Within PET-MAD-S 1.6 (machine-learned potential), orthorhombic CaAg₄P₂ (space group Cmmm, no. 65) (biaxially strained by -1.6% in the (001) plane) is found to have an atomic volume of 18 Å³ per atom.